Calculated properties

compound  space group  system  functional  remark  result
amorphous SiO2 with a surface OH density of 4.1 nm⁻²  -  etch step (*O)2SiF2 + H(g) → (*O)SiHF2 + *O• (H• breaking the Si-O back bond, from the Si side; once the site has reacted with 1 HF), at a site with one Si that starts bonded to F at 1.57, F at 1.58, O at 1.60 and O at 1.61 Å, whose 1.61 Å bond breaks, 1.45 nm² cell  transition-state theory on HSE06-D3(BJ)//r2SCAN+rVV10 with a CCSD(T) cluster correction  this method missed its lab check on barriers; a lower path may exist; one patch of a glass that a learned potential made; one site of one small amorphous model; semilocal DFT tends to lower or remove radicals' barriers; the saddle may be that of another motion; the surface is metastable, as it has a lower form  decadic logarithm of the barrier-crossing frequency per vacant site in s⁻¹ from the gas at 1 Torr and 25 °C -47.1; decadic logarithm of the barrier-crossing frequency per vacant site in s⁻¹ from the gas at 1 Torr and 250 °C -24.7; decadic logarithm of the barrier-crossing frequency per vacant site in s⁻¹ from the gas at 1 Torr and 600 °C -12.9
cleavage of hydrogen from surface-bound CH3CHCH, with CH3CCH and H both staying adsorbed, on NiAl(100) terminated by aluminum  -  -  rev-vdW-DF2  this method missed its lab check  activation energy from the adsorbed reactant 0.39 eV
gaseous ScCl2(NEt2)⁺  -  doublet, cation of: dichloro(diethylamido)scandium  ωB97X-D3(BJ)  -  vibrational zero-point energy 3.811 eV
reaction Ru(EtCp)(dmpd)* → Ru(cyclo[C(CH2CH3)CCHCHCH])(dmpd)* + H* on Ru(10-15) precovered with 5.9 O per nm²  -  1.69 nm² cell, dmpd: 2,4-dimethylpentadienyl  harmonic transition-state theory on rev-vdW-DF2  this method missed its lab check on clean surfaces' barriers; the layer rearranges into a higher form than its reference, and a lower one may exist; the search may have missed a lower arrangement of the layer; may be too fast, as any rise to the separated fragments isn't counted  base-10 logarithm of the forward reaction rate constant in s⁻¹ at 200 °C 4.4; base-10 logarithm of the forward reaction rate constant in s⁻¹ at 300 °C 5.9; base-10 logarithm of the forward reaction rate constant in s⁻¹ at 400 °C 7.0; log10 of the reactive sticking coefficient at 300 °C, neglecting site blocking by the layer 0.0
reaction Ni(dmap)2* → Ni(CH3N(CH3)CH2C(CH3)O)(dmap)* + H* on Ni/Si-terminated NiSi(111) precovered with 2.6 N(CH3)2 per nm²  -  1.54 nm² cell, dmap: 1-dimethylamino-2-propoxide  harmonic transition-state theory on RPBE//rev-vdW-DF2  the layer rearranges into a higher form than its reference, and a lower one may exist; a lower path, on which other bonds change too, may exist; any barrier to entering the layer is left out; may be too fast, as any rise to the separated fragments isn't counted  log10 of the reactive sticking coefficient at 300 °C, neglecting site blocking by the layer -29.9
rupture of the Si–N linkage of Si(NH2)2(OH)–NH2 (a molecular model of silicon nitride) by H3PO4 and H3O⁺ acting together in water  -  3 further explicit waters, etchant at 1 mol/L, its parts already together, associative path  r2SCAN-D4/SMD//B3LYP-D4  this method missed its lab check; in ωB97M-V/SMD it lies below a neighboring minimum, so is no barrier from that side  G(TS4) − G(separated reactants) for H transfer at 25 °C -136.6 kJ mol⁻¹
monoclinic hafnium dioxide  P2_1/c  carbon–tin defect pair (C_O–Sn_Hf), charge -1, spin 1/2, on the O site with 4 Hf at a mean 2.20 Å, about C1 symmetry, nucleus: Hf with 6 O at 2.03 to 2.28 Å and 1 C at 2.24 Å, 2.24 Å from the atom with the most spin  PBEsol on HSE06 geometries  this charge is never the stable one  net spin within the atom's Voronoi cell 0.035 electrons
3C-SiC  F-43m  Hf on Si's site, neutral  r2SCAN + T-matrix  not checked against measurements  minimum resonant phonon-scattering frequency, sharp or broad, from the phase shifts δ(ω) 3.6 THz
β-Si3N4(0001) terminated with 6.0 NH2 and 6.0 NH groups per nm²  -  reaction N-H* + VOCl3 → N-VOCl2* + HCl (first ligand exchange), 1.50 nm² cell  HSE06-D3(BJ)//r2SCAN+rVV10 with a ωB97M-V cluster correction  not checked against measurements  E_ads before reaction (negative = bound) -1.11 eV; reaction energy from separated reactants to separated products -0.53 eV; reaction energy to the adsorbed product state, referenced to the separated reactants, before desorption -0.98 eV; E_des (product) 0.45 eV
beta-Ga2O3  C2/m  Au on Ga's site, charge -1, spin 1/2, on the Ga site with 6 O at a mean 2.00 Å, about C1 symmetry, nucleus: Ga with 4 O at 1.80 to 1.86 Å, 3.38 Å from the atom with the most spin  HSE  -  nuclear quadrupole coupling constant (NQCC) of gallium-69 21.2 MHz; EFG asymmetry (Vxx − Vyy)/Vzz 0.24; net spin within the atom's Voronoi cell 0.004 electrons; s-projected spin magnetization within the atom's PAW sphere 0.001 electrons; p-orbital spin population in the atom's PAW sphere 0.002 electrons; integrated d spin density inside the atomic PAW sphere 0.001 electrons
cubic diamond (carbon)  -  nitrogen–nitrogen defect pair (N_C–N_C), charge +1, spin 1/2, about D3d symmetry, nucleus: C with 4 C at 1.53 to 1.55 Å, 2.51 Å from the atom with the most spin, mean of 12 alike  r2SCAN on HSE06 geometries  -  net spin within the atom's Voronoi cell 0.004 electrons
Sr-substituted polar orthorhombic Hf0.25Zr0.75O2 with Sr on 6.25% of cation sites and 3.12% of the O sites vacant to compensate it  -  stress-free, one quasi-random Zr23Hf7Sr2O62 cell  GGA-PBEsol  not checked against measurements  BH 190 GPa; arithmetic mean of the Voigt and Reuss shear moduli 90 GPa
otherwise bare InP(110)  -  reaction AsHC(CH3)3* → AsH* + H* + CH2C(CH3)2(g) (β-hydride elimination; the group's β H atom goes to a surface P atom that is bonded to its site) at two bonded surface atoms (In-AsHC(CH3)3 and P-H), 1.47 nm² cell  rev-vdW-DF2//r2SCAN+rVV10  not checked against measurements  net reaction energy to the desorbed, separated products 1.77 eV; reaction energy to the adsorbed products, before desorption 1.40 eV; E_des (product) 0.37 eV
tungsten disulphide  -  recoiling W atom, 2H polytype, bonded to 6 S, 150-atom cell at 0 K, at r2SCAN+rVV10's lattice, kicked along [-0.32 1 -0.68 -0.47], 16° from pointing at a bonded neighbour, on a line that passes 0.7 Å from the S atom 2.3 Å ahead, one trajectory after a recoil of 18.8 eV  PBEsol on r2SCAN geometries  not checked against measurements  maximum potential energy along the trajectory relative to the perfect crystal 14.54 eV
ClF3 adsorbed on the hydroxylated (0001) surface of wurtzite ZnO with 5.6 bridging OH per nm²  -  coverage 0.92 per nm², intact  RPBE-D3//r2SCAN+rVV10  not checked against measurements; partly dissociated, with a bond stretched by over 18%; the slab has an unscreened polarization field; at best metastable, as a reacted form is lower in r2SCAN+rVV10; a bond of the surface opens  adsorption energy, defined as E(adsorbate/surface) − E(surface) − E(free adsorbate) -1.87 eV
reaction MoCl5(g) + 11/2 SiHCl3(g) + H2(g) → MoSi2(s) + 7/2 SiCl4(g) + 15/2 HCl(g)  -  -  RPBE//rev-vdW-DF2  this method missed its lab check, putting depositions too far uphill  reaction energy without zero-point or thermal corrections 1.24 eV; ΔrG at 200 °C, pi = 1 bar for every gas -0.61 eV; ΔrG at 300 °C, pi = 1 bar for every gas -0.97 eV; ΔrG at 400 °C, pi = 1 bar for every gas -1.33 eV